orthorhombic AgCoEr (Imma), at the lattice parameters of ErCoZn by r2SCAN+SOC -> mean density of states in a window of roughly ±0.2 eV centred on E_F 0.739 states/eV per atom, largest single-site spin moment (m_max) 2.654 μB, magnitude of the largest atomic orbital magnetic moment 0.966 μB
alpha-Ge₃N₄, biaxially strained by +3.6% in the (112̄0) plane by r2SCAN meta-GGA -> out-of-plane strain normal to (112̄0) -2.458 %
tetragonal Y₃Ba (P4/mmm) by r2SCAN meta-GGA -> volume per atom 38.5 Å³ per atom
trigonal TiHf₂Te₆ (P3̄m1), biaxially strained by -2% in the (0001) plane by HSE06+D3(BJ) -> volume per atom 25.9 Å³ per atom